Computed values

formula & space group & theory & result \\
\hline
hexagonal Nb2ZnAl3 & P6_3/mmc & r2SCAN & electrons per atom (filled shells, Nb 4d) 4.5; band centre from the Fermi level (filled shells, Nb 4d) -2.20 eV; electrons per atom (filled shells, Zn 3d) 9.9; band centre from the Fermi level (filled shells, Zn 3d) -8.35 eV; electrons per atom (filled shells, Al 3p) 2.5; band centre from the Fermi level (filled shells, Al 3p) -4.23 eV \\
C12H11NO6 & P-1 & r²SCAN+rVV10 & electrons per atom (filled shells, N 2p) 1.9; band centre from the valence band top (filled shells, N 2p) -7.59 eV \\
orthorhombic Y2Ga2Al & Immm & r2SCAN & electrons per atom (filled shells, Y 4d) 2.0; band centre from the Fermi level (filled shells, Y 4d) -1.69 eV; electrons per atom (filled shells, Ga 4s) 1.1; band centre from the Fermi level (filled shells, Ga 4s) -6.54 eV; electrons per atom (filled shells, Ga 4p) 2.4; band centre from the Fermi level (filled shells, Ga 4p) -2.41 eV \\
monoclinic Nb2FeRuSb2 & Pm & r2SCAN & electrons per atom (filled shells, Nb 4d) 4.2; band centre from the valence band top (filled shells, Nb 4d) -2.26 eV; electrons per atom (filled shells, Fe 3d) 7.1; band centre from the valence band top (filled shells, Fe 3d) -1.42 eV; electrons per atom (filled shells, Ru 4d) 7.5; band centre from the valence band top (filled shells, Ru 4d) -2.52 eV \\
rhombohedral La3ScIr8 & R3m & r2SCAN & electrons per atom (filled shells, Ir 5d) 7.9; band centre from the Fermi level (filled shells, Ir 5d) -2.83 eV \\
orthorhombic Y7SbS5 & Cmcm & r2SCAN & electrons per atom (filled shells, Y 4d) 2.2; electrons per atom (filled shells, Sb 5s) 1.5; band centre from the Fermi level (filled shells, Sb 5s) -9.94 eV; electrons per atom (filled shells, Sb 5p) 3.8; band centre from the Fermi level (filled shells, Sb 5p) -3.17 eV; electrons per atom (filled shells, S 3p) 4.6 \\
edenharterite (TlPbAs3S6) & - & r2SCAN & electrons per atom (filled shells, Tl 6s) 1.9; band centre from the valence band top (filled shells, Tl 6s) -4.07 eV; electrons per atom (filled shells, Tl 6p) 0.9; electrons per atom (filled shells, Pb 6s) 1.9; band centre from the valence band top (filled shells, Pb 6s) -6.67 eV; electrons per atom (filled shells, Pb 6p) 1.5 \\
NaBa4CuO4(CO3)2 & I-42m & r2SCAN & electrons per atom (filled shells, Ba 5p) 5.9; band centre from the valence band top (filled shells, Ba 5p) -11.19 eV; electrons per atom (filled shells, Cu 3d) 9.0; band centre from the valence band top (filled shells, Cu 3d) -3.00 eV; electrons per atom (filled shells, C 2p) 1.4; band centre from the valence band top (filled shells, C 2p) -6.69 eV \\
cubic Ba4Nb3VO12 & Im-3m & r²SCAN+U & electrons per atom (filled shells, O 2p) 5.0; band centre from the Fermi level (filled shells, O 2p) -5.23 eV \\
monoclinic Sr4PbCeO8 & P2/m & r2SCAN & electrons per atom (filled shells, Pb 6s) 1.0; band centre from the valence band top (filled shells, Pb 6s) -6.38 eV; electrons per atom (filled shells, Pb 6p) 1.0; band centre from the valence band top (filled shells, Pb 6p) -2.75 eV; electrons per atom (filled shells, Ce 5d) 1.5; band centre from the valence band top (filled shells, Ce 5d) -1.98 eV \\
orthorhombic Ca2BiMnO6 & Cmc2_1 & r²SCAN+U & electrons per atom (filled shells, O 2p) 5.0; band centre from the valence band top (filled shells, O 2p) -2.88 eV \\
rhombohedral RbRu(NH3)6(ClO4)2Cl2 & R-3 & r²SCAN+rVV10 & electrons per atom (filled shells, N 2p) 4.3; band centre from the valence band top (filled shells, N 2p) -6.41 eV; electrons per atom (filled shells, H 1s) 0.4; band centre from the valence band top (filled shells, H 1s) -7.49 eV; electrons per atom (filled shells, Cl 3p) 3.5; band centre from the valence band top (filled shells, Cl 3p) -2.88 eV \\
orthorhombic Sr3MgGeN4 & Pnna & r2SCAN & electrons per atom (filled shells, Ge 4s) 1.0; band centre from the valence band top (filled shells, Ge 4s) -9.59 eV; electrons per atom (filled shells, Ge 4p) 1.2; band centre from the valence band top (filled shells, Ge 4p) -3.20 eV; electrons per atom (filled shells, N 2p) 4.7; band centre from the valence band top (filled shells, N 2p) -1.54 eV \\
monoclinic Ba3Ga2Sn4 & C2/m & r2SCAN & electrons per atom (filled shells, Ba 5p) 6.0; band centre from the Fermi level (filled shells, Ba 5p) -14.19 eV; electrons per atom (filled shells, Ga 4s) 1.3; band centre from the Fermi level (filled shells, Ga 4s) -6.49 eV; electrons per atom (filled shells, Ga 4p) 2.2; band centre from the Fermi level (filled shells, Ga 4p) -3.34 eV \\
monoclinic Tl2ZrI2Br4 & C2/m & r²SCAN+rVV10 & electrons per atom (filled shells, Tl 6s) 2.0; band centre from the valence band top (filled shells, Tl 6s) -3.69 eV; electrons per atom (filled shells, Tl 6p) 0.8; electrons per atom (filled shells, Zr 4d) 2.5; electrons per atom (filled shells, I 5p) 5.2; band centre from the valence band top (filled shells, I 5p) -1.13 eV \\
Zr6B2CS3 & C2/m & r2SCAN & electrons per atom (filled shells, S 3p) 4.7; band centre from the Fermi level (filled shells, S 3p) -5.14 eV \\
ZrVSi & I4/mmm & r2SCAN & electrons per atom (filled shells, Zr 4d) 3.2; band centre from the Fermi level (filled shells, Zr 4d) -1.85 eV; electrons per atom (filled shells, V 3d) 3.9; band centre from the Fermi level (filled shells, V 3d) -1.54 eV; electrons per atom (filled shells, Si 3p) 3.1; band centre from the Fermi level (filled shells, Si 3p) -2.88 eV \\
monoclinic NaMoF6 & C2/m & r²SCAN+U & electrons per atom (filled shells, Mo 4d) 3.1; band centre from the valence band top (filled shells, Mo 4d) -5.46 eV; electrons per atom (filled shells, F 2p) 5.5; band centre from the valence band top (filled shells, F 2p) -4.28 eV \\
rhombohedral TlPuCl6 & R-3 & r²SCAN+U & electrons per atom (filled shells, Tl 6s) 1.9; band centre from the valence band top (filled shells, Tl 6s) -2.68 eV; electrons per atom (filled shells, Tl 6p) 0.6; electrons per atom (filled shells, Pu 6d) 2.4; electrons per atom (filled shells, Pu 5f) 4.8; band centre from the valence band top (filled shells, Pu 5f) -1.96 eV \\
hexagonal ScMn6Sn2Ge4 & P6/mmm & r2SCAN & electrons per atom (filled shells, Sn 5p) 2.9; band centre from the Fermi level (filled shells, Sn 5p) -3.33 eV; electrons per atom (filled shells, Ge 4s) 1.5; band centre from the Fermi level (filled shells, Ge 4s) -9.01 eV; electrons per atom (filled shells, Ge 4p) 3.0; band centre from the Fermi level (filled shells, Ge 4p) -3.64 eV \\
monoclinic Tl2Sc2ZrSe6 & C2/m & r²SCAN+rVV10 & electrons per atom (filled shells, Tl 6s) 1.9; band centre from the valence band top (filled shells, Tl 6s) -4.89 eV; electrons per atom (filled shells, Tl 6p) 0.9; electrons per atom (filled shells, Sc 3d) 1.6; electrons per atom (filled shells, Zr 4d) 2.6; electrons per atom (filled shells, Se 4p) 4.7 \\
RbAg3TiSe4 & P-43m & r²SCAN+rVV10 & electrons per atom (filled shells, Se 4p) 4.8; band centre from the valence band top (filled shells, Se 4p) -2.68 eV \\
rhombohedral La2Pd15Ag2 & R-3m & r2SCAN & electrons per atom (filled shells, Ag 4d) 9.8; band centre from the Fermi level (filled shells, Ag 4d) -4.36 eV \\
monoclinic Rb3Nd2TbO6 & C2/m & r2SCAN & electrons per atom (filled shells, Rb 4p) 5.9; band centre from the valence band top (filled shells, Rb 4p) -9.92 eV; electrons per atom (filled shells, Nd 5d) 1.3; band centre from the valence band top (filled shells, Nd 5d) -1.47 eV; electrons per atom (filled shells, Tb 5d) 1.3; band centre from the valence band top (filled shells, Tb 5d) -1.44 eV \\
Rb3K2NpS6 & C2/m & r²SCAN+rVV10 & electrons per atom (filled shells, Rb 4p) 6.0; band centre from the valence band top (filled shells, Rb 4p) -10.30 eV; electrons per atom (filled shells, K 3p) 6.0; band centre from the valence band top (filled shells, K 3p) -12.61 eV; electrons per atom (filled shells, Np 6d) 3.0; electrons per atom (filled shells, Np 5f) 3.9 \\
triclinic Zn4In2Ga5 & P-1 & r2SCAN & electrons per atom (filled shells, Zn 3d) 9.9; band centre from the Fermi level (filled shells, Zn 3d) -7.75 eV; electrons per atom (filled shells, In 5s) 1.4; band centre from the Fermi level (filled shells, In 5s) -4.76 eV; electrons per atom (filled shells, In 5p) 2.0; band centre from the Fermi level (filled shells, In 5p) -3.62 eV \\
La3CoAg & C2/m & r2SCAN & electrons per atom (filled shells, Ag 4d) 9.7; band centre from the Fermi level (filled shells, Ag 4d) -4.95 eV \\
Lu2CuGe4O12 & P-1 & r²SCAN+U & electrons per atom (filled shells, Ge 4s) 0.5; band centre from the valence band top (filled shells, Ge 4s) -7.42 eV; electrons per atom (filled shells, Ge 4p) 1.0; band centre from the valence band top (filled shells, Ge 4p) -4.30 eV; electrons per atom (filled shells, O 2p) 5.0; band centre from the valence band top (filled shells, O 2p) -2.56 eV \\
triclinic CuC3H6S3I & P-1 & r²SCAN+rVV10 & electrons per atom (filled shells, I 5p) 5.5; band centre from the valence band top (filled shells, I 5p) -2.84 eV \\
cubic ZrCoZnAl & F-43m & r2SCAN & electrons per atom (filled shells, Al 3p) 2.8; band centre from the Fermi level (filled shells, Al 3p) -3.49 eV \\
monoclinic NbMnPd4 & C2/m & r2SCAN & electrons per atom (filled shells, Nb 4d) 4.1; band centre from the Fermi level (filled shells, Nb 4d) -2.61 eV; electrons per atom (filled shells, Mn 3d) 5.4; band centre from the Fermi level (filled shells, Mn 3d) -3.22 eV; electrons per atom (filled shells, Pd 4d) 9.3; band centre from the Fermi level (filled shells, Pd 4d) -3.14 eV \\
cubic CaLaMgAl & F-43m & r2SCAN & electrons per atom (filled shells, La 5d) 2.8; band centre from the Fermi level (filled shells, La 5d) -1.58 eV; electrons per atom (filled shells, La 4f) 0.1; band centre from the Fermi level (filled shells, La 4f) -0.78 eV; electrons per atom (filled shells, Al 3p) 2.8; band centre from the Fermi level (filled shells, Al 3p) -1.38 eV \\